formula  symmetry  theory  result
K3Ag3As2  R-3m  DD-r2SCANH with spin-orbit coupling  DD-r2SCANH minimum direct gap minus fundamental gap 0.00 eV
AgTiO2F  Ima2  DFT-r2SCAN  ε$_{elec}$ from r2SCAN 5.61